First-principles data

| Formula | Symmetry | Functional | Result |
|---|---|---|---|
| Zr₂MnFeIr₂Al₂ | P4̄m2 | rVV10 | density of states within about 0.2 eV of the Fermi level 0.688 states/eV per atom; spin polarisation near the Fermi level -81.75 %; shear modulus (Hill average) 79.57 GPa; Young's modulus (Hill average) 208.5 GPa; elastic constant C11 296.9 GPa; elastic constant C12 113.2 GPa |
| Cu2Au3Sb | Cmmm | HSE12s | density of states within about 0.2 eV of the Fermi level 0.226 states/eV per atom; shear modulus (Hill average) 23.65 GPa; Young's modulus (Hill average) 66.28 GPa; Poisson's ratio (Hill average) 0.401; longitudinal speed of sound in a polycrystal 3.239 km/s; transverse speed of sound in a polycrystal 1.317 km/s |
| Hf₂VS₄Te₂ | Cm | DFT-LDA | density of states within about 0.2 eV of the Fermi level 0.510 states/eV per atom; spin polarisation near the Fermi level 68.05 %; largest spin moment on one atom 1.076 μB |
| Ti₃RuZn₂ | P4/mmm | GGA-PBEsol | density of states within about 0.2 eV of the Fermi level 0.451 states/eV per atom; shear modulus (Hill average) 72.46 GPa; Young's modulus (Hill average) 188.0 GPa; elastic constant C11 247.3 GPa; elastic constant C12 115.9 GPa; elastic constant C13 124.3 GPa |